DFT results

Within HSE06 with spin-orbit coupling where it matters, averaged at 300 K, over all directions, orthorhombic Hf4CaN6 (Cmcm, no. 63) is found to have a direction-averaged hole mass from HSE06 of 1.41 mₑ. Within r2SCAN+rVV10, hexagonal Nb2Zr3Ge3 (P63/mcm, no. 193) is found to have a bulk elastic modulus of 151 GPa. orthorhombic RhNiSi2 (Pmc21, no. 26) was studied in DFT (r2SCAN), where its total magnetic moment per atom equals 0.00 Bohr magnetons per atom. Within r2SCAN+rVV10, the neutral V(Te) defect in monoclinic HgAg2SiTe2Se2 (C2, no. 5) is found to have a vacancy-induced Δμ_tot of 0.00 Bohr magnetons. Within the study of adsorption in the RPA (on RPBE's orbitals and r2SCAN's structures), the (001) face of Ruddlesden-Popper ZrBa2O4 (I4/mmm, no. 139) (sites: 1) is found to have an adsorption energy ΔE_ads of F at the random-phase approximation (RPA) level of 0.80 eV. The (10-11) face of hexagonal GaI3O9 (P63, no. 173) was studied in DFT (r2SCAN) (remark: may be polar), where its E_surf equals 0.68 J/m². Within G0W0 with spin-orbit coupling, tetragonal BeZn3S4 (I-42m, no. 121) is found to have a computed energy gap of 4.45 eV. Within hybrid DFT (HSE06), K2SrCdSb2 (Pmc21) is found to have a computed direct band gap of 0.87 eV and a computed band gap in the presence of spin-orbit coupling of 0.68 eV. Within DFT (r2SCAN), the (110) surface of Mg6Ni16Si7 (Fm-3m) (no spin) is found to have an E_surf of 1.89 J/m². The (101) face of tetragonal La2Te (I4/mmm, no. 139) was studied in r2SCAN+rVV10, where its E_surf equals 0.93 J/m². GaTaF6 (C2/c) (no spin) was studied in DFT (r2SCAN), where its average volume per atom equals 17.3 Å3/atom. rhombohedral YEu (R3m, no. 160) was studied in DFT (r2SCAN), where its theoretical density equals 5.47 g/cm^3, its energy relative to competing phases equals 35 meV/atom, its cohesive energy equals 3.12 eV atom⁻¹ and its density of states at the Fermi level equals 0.92 per eV per atom.